Simulation summary

Crystal, Space group, Case, Theory, Remark, Result
CuZnGe, F-43m, on the lattice of AuZnGe, r2SCAN+SOC, -, density of states within about 0.2 eV of the Fermi level 0.352 states/eV per atom; mean Fermi velocity 10.26 10⁵ m/s
KY2NbO6, C2/m, -, MACE-MPA-0 (machine-learned potential), -, shear modulus (Hill average) 45.93 GPa; Young's modulus (Hill average) 119.0 GPa; Poisson's ratio (Hill average) 0.296; longitudinal speed of sound in a polycrystal 5.849 km/s; transverse speed of sound in a polycrystal 3.149 km/s; elastic Debye temperature 428.8 K
copper(I) aluminate, I-42d, -, HSE06, doubtful, calculated band gap 1.6 eV
CaMgAgAuZn, C222_1, -, HSE06, -, density of states within about 0.4 eV of the Fermi level 0.385 states/eV per atom; highest zone-centre vibration of the computed cell 239.7 cm⁻¹; energy of mixing from CaMgAu2Zn and CaMgAg2Zn in the I-4m2 structure -2.339 meV/atom